Simulation summary

crystal & symmetry & method & elastic tensor component C33 [GPa] & elastic tensor component C44 [GPa] & ν_VRH & polycrystalline longitudinal elastic wave velocity v_l [km/s] & transverse wave speed c_T in a polycrystalline solid [km/s] & elastic Debye temperature θ_D [K] \\
\hline
Ge1 Mg1 N2 & R3m & WC & 289.6 & 47.40 & 0.288 & 7.082 & 3.865 & 556.4 \\